DFT results

h-boron nitride (P6_3/mmc), O on the N site complexed with Mg on the B site, at the measured lattice, charge +1, spin 1/2, about Cs symmetry, nucleus: B with 3 N at 1.42 to 1.45 Å, 1.42 Å from the atom with the most spin, mean of 2 alike by r2SCAN on HSE06 geometries -> ¹¹B nuclear quadrupole coupling eQV_zz/h 3.80 MHz, integrated spin magnetization in the atom's Voronoi volume -0.001 electrons